Calculated properties

ScZr5In2 (Pbam, #55) / r²SCAN / density of electronic states at εF 0.95 per eV per atom
Sc2Ni3Ga5 (Cmc21, #36) / r²SCAN / number of electrons in occupied 4p states per Ga atom 2.3 / centroid of the occupied Ga 4p PDOS (EF = 0) -3.41 eV
C10H9NO4 (P-1, #2) / r²SCAN+rVV10 / C45 2.9 GPa / C46 -7.8 GPa / C56 -2.7 GPa
Sc8SnS4 (I4/m, #87) / r²SCAN / minimum Sc–S interatomic distance 2.50 Å / minimum Sc–Sn interatomic distance 3.14 Å
MgTiNiCu (F-43m, #216) / r²SCAN / atomic volume 13.8 A^3/atom
Zr4InC2Sb (P-6m2, #187) / r²SCAN / real relative permittivity (n² − k²) at 633 nm -1.9 / imaginary permittivity ε″ at 633 nm 16
Cu5ZnSi (Cmcm, #63) / r²SCAN / real relative permittivity (n² − k²) at 633 nm -9.6 / imaginary permittivity ε″ at 633 nm 23
SrRhBi (P21/c, #14) / r²SCAN+rVV10 / ε2^inter(0.5 eV) 22 / ε2^inter(0.75 eV) 30 / ε2^inter(1 eV) 31 / ε2^inter(1.25 eV) 23 / ε2^inter(1.5 eV) 21 / ε2^inter(2 eV) 15